DFT results

1. ordered Mg0.5Hg0.5Te in Pmn2_1, no. 31, (1 0 0) slab, film thickness 6.9 Å: HSE06 hybrid DFT avg. NN distance r_NN 2.760 Å, slab thickness d between the centres of the outermost atoms 5.049 Å, shortest interatomic distance d_min 2.734 Å
2. Y2CoZn in Fm-3m, no. 225, (1 1 0) slab, film thickness 9.6 Å: DFT-LDA work function Φ 3.47 eV